Computed values

AM05 gives a (100) surface slab of VO2 (vanadium(IV) oxide) (about 9 Å thick) an electron work function of 5.53 eV. PBE gives LiGaS2 (lithium gallium sulfide) in R3m a Voigt–Reuss–Hill shear modulus of 18.49 GPa, a polycrystalline Young's modulus (Hill) of 47.74 GPa, an elastic modulus C11 of 82.05 GPa and an elastic modulus C12 of 34.56 GPa. r2SCAN predicts that GeC7 in P-43m has a lattice parameter along the a axis of 3.853 Å. r2SCAN predicts that a neutral Si vacancy (next to 2 Ni, 2 Si and 5 Ti) in Ti3NiSi4 in Pm (32-atom cell) (remark: doubtful: the average over energy may be far from the value at the Fermi level itself, and can even change the other way) has a density of states N(E) averaged over approximately E_F ± 0.4 eV of 0.515 states/eV per atom. PBE gives Y2ScAl2In3N8 in Cmm2 a cell volume per atom of 12.3 Å³/atom. PET-MAD-S 1.6 (machine-learned potential) gives Ti2HfCN2 in Imm2 a formation enthalpy of -1.70 eV/atom. PBE gives a neutral Ga-on-Sb antisite (next to 1 Ga and 3 In) in CuPt-ordered InGaSb2 in R3m (28-atom cell, from the pure elements) an E_form of 1.16 eV. PBEsol predicts that Si_Al in Ti4AlC2As in P-6m2 (1 in 4) has a density of states N(E) averaged over approximately E_F ± 0.4 eV of 0.468 states/eV per atom. optB88-vdW gives the (110) face of half-Heusler LuNiSb in F-43m (8.7 Å film) an electron work function of 3.73 eV. MACE-MPA-0+D3(BJ) (machine-learned potential) predicts that BiSbSTe2 in R3m (remark: without LO-TO splitting) has a highest phonon wavenumber at q = 0 (without LO–TO splitting) of 214 cm-1. PBEsol gives the (001) face of cubic zirconium mononitride (9.1 Å film) an electron work function of 2.17 eV. In experiments on ZrN (Fm-3m), the work function is 3.9 eV. r2SCAN gives FeVO3 in R3c (remark: doubtful) a mean nearest-neighbour distance of 1.946 Å and a c-axis lattice parameter of 13.59 Å. r2SCAN gives Ge substituting for Si in La3Si2 in P4/mbm (1 in 12) a density of states N(E) averaged over approximately E_F ± 0.4 eV of 0.893 states/eV per atom. MACE-MPA-0 (machine-learned potential) predicts that Sn_Al (next to 2 As and 2 P) in Al4PAs3 in Amm2 (1 in 32) has a ΔE_sub of 1.14 eV. MACE-MPA-0 (machine-learned potential) gives the (11-20) face of Ti3NbCN3 in R3m (7.6 Å film) a γ_surf of 2.47 J m-2. r2SCAN gives the (100) face of Ta2Se in P4/nmm (5.0 Å film) (remark: doubtful: it includes the strain energy of another functional's geometry) a γ_surf of 1.90 J m-2.